Simulation summary

rhombohedral La₂CoNiO₆ in R-3 (+2.4% shear strain between [11-20] and [1-100]) was studied in MACE-MPA-0 (machine-learned potential), where its lowest optical phonon at the zone centre (negative if imaginary) equals 37.52 cm⁻¹. trigonal Mg₂Pd₃Ga in P-3m1 was studied in DFT (r2SCAN), where its formation energy equals -0.72 eV/atom. Within DFT (LDA), Li3Cu in Pmm2 is found to have a formation energy of 0.04 eV/atom. tetragonal Rh₃CuIn₄ in P4/mmm was studied in MS1, where its density of states within about 0.2 eV of the Fermi level equals 0.376 states/eV per atom. Within MACE-MPA-0 (machine-learned potential), rhombohedral TaW₆ in R-3m is found to have a shear modulus (Hill average) of 140.5 GPa, a Young's modulus (Hill average) of 372.6 GPa, an elastic constant C11 of 537.5 GPa, an elastic constant C12 of 258.8 GPa, an elastic constant C13 of 273.3 GPa and an elastic constant C33 of 519.8 GPa. Within PBEsol+DMFT, tetragonal MnIr₃ in P4/mmm (remark: not the ground state) is found to have a largest lasting moment of a d shell in the paramagnet of 1.676 μB, a largest instantaneous moment of a d shell of 2.583 μB and a mass enhancement of the quasiparticles of 2.390. orthorhombic RhPtZnSn in Pmmm was studied in DFT (PBEsol), where its longitudinal speed of sound in a polycrystal equals 4.539 km/s, its transverse speed of sound in a polycrystal equals 2.170 km/s and its elastic Debye temperature equals 292.4 K. Within PET-OMAD-S (machine-learned potential), wurtzite cadmium sulfide (-2.25% uniaxial strain along [1-100]) is found to have a lowest optical phonon at the zone centre (negative if imaginary) of 40.80 cm⁻¹. hexagonal AuInBi in P6₃mc was studied in AM05, where its density of states within about 0.2 eV of the Fermi level equals 0.479 states/eV per atom. triclinic Mg₃Zn₃S₂Se₂Te₂ in P1 was studied in DFT (r2SCAN), where its calculated band gap equals 1.84 eV. Within HISS, tetragonal calcium thioaluminate (CaAl₂S₄) in I422 is found to have a bulk modulus of 44 GPa. Within PET-OMat-S (machine-learned potential), tetragonal EuMg₆In₂ in P4/mmm is found to have a volume of 25.6 Å³/atom. orthorhombic Pd₄Au in Immm (+1.5% biaxial strain in the (010) plane) was studied in DFT (r2SCAN) (remark: without LO-TO splitting), where its highest zone-center phonon equals 199 cm-1. Within r2SCAN+D3(BJ), orthorhombic LiAsCO in Cmcm is found to have a volume of 17.7 Å³/atom. Within hybrid DFT (HSE06), In4Sb3P in Cm (on the lattice of In4As3P) is found to have a calculated band gap of 0.78 eV. Within DFT (PBEsol), InAl2BSb4 in R3m is found to have a bulk modulus of 55 GPa.